Computed values

CsRbH₂S₂ (space group Pm), (100) in-plane biaxial strain of +1.5% | hybrid DFT (HSE06) | longest distance from H to its first shell of neighbours: 1.344 Å
CH4 (space group C2/c), at 2 GPa | HSE06+D3 | longest distance from H to its first shell of neighbours: 1.087 Å | change in volume: -21.02 %